DFT results

DFT-r2SCAN predicts that the (001) surface of Pd8AuIn2 (C2/m) (18.1 Å film) has a mean nearest-neighbour (NN) spacing of 2.730 Å, a slab thickness d between the centres of the outermost atoms of 17.28 Å and a closest atom–atom distance of 2.700 Å.
DFT-r2SCAN predicts that orthorhombic CuZnAs (Cmc21) has a lattice parameter a of 4.146 Å, a b of 7.181 Å and a c-axis length of 7.148 Å.